| Crystal | Case | Method | Remark | Ē_f per adsorbate (θ = 10.0 nm⁻², zero of energy: CH4(g), NH3(g), H2(g)) [eV] | Ē_f per adsorbate (θ = 12.1 nm⁻², zero of energy: CH4(g), NH3(g), H2(g)) [eV] |
|---|---|---|---|---|---|
| CN adlayer on Al-terminated NiAl(100) | periodic surface cell of 1.0 square nanometres | RPBE//rev-vdW-DF2 | not checked against measurements; the surface itself rearranges; at best metastable in rev-vdW-DF2 | 2.88 | 3.26 |